Computed values

Q: What does r²SCAN give for a Zn atom (bonded to 4 O; 3.08 Å from the defect) at an O vacancy (charge 0; the missing O was bonded to 2 In and 1 Zn; nearest metals Zn at 1.7 Å, In at 1.9 Å, In at 2.4 Å, Zn at 2.9 Å and Zn at 3.1 Å) in InGaZnO₄ (amorphous, quench rate = 270 K/ps) (remark: not checked against measurements; a learned potential made the glass; with the core hole its sign may differ)?
A: The initial-state zinc 1s core-electron binding energy minus its mean value in the film without defects is 0.26 eV and the initial-state ΔBE(Zn 1s) vs. the same atom without the defect is 0.10 eV.